Compound, Space group, Case, Theory, Enthalpy of formation [eV/atom]
HfxSc1−xGe2 (x = 0.5), "Cmcm, #63", random solid solution, DFT (r2SCAN), -0.54